Simulation summary

trigonal Fe7Ru2Si9 in #164
functional: r2SCAN
net spin moment: 0.00 μ_B/atom

hexagonal Ba2AgAsTe in #194, temperature: 300, bands: hse06, carriers: holes, doping: 19
functional: perturbation theory (r2SCAN)
clamped-ion permittivity ε_∞ used for AMSET transport calculations: 8.9

tetragonal TiVC2 in #141, spin-orbit: if heavy
functional: r2SCAN with the coupling to phonons
r2SCAN electronic specific heat coefficient γ, including any spin-orbit correction: 4.50 mJ/(mol K²)

triclinic ReTcSe2S2 in #2, temperature: 300
functional: Boltzmann equation in r2SCAN+rVV10
Tr(κ_L)/3 at 300 K from DFT (r2SCAN) and the Boltzmann transport equation: 25.54 W m⁻¹ K⁻¹
lowest directional κ_L at 300 K (r2SCAN, phonon BTE): 1.18 W m⁻¹ K⁻¹
lattice thermal conductivity anisotropy κ_max/κ_min at 300 K (dispersion-corrected r2SCAN): 35.2
mean fractional phonon linewidth ⟨Γ/ω⟩ at T = 300 K from vdW-corrected r²SCAN: 0.3 %
relative coherence contribution to the lattice thermal conductivity at 300 K (BTE, r2SCAN): 1.00 %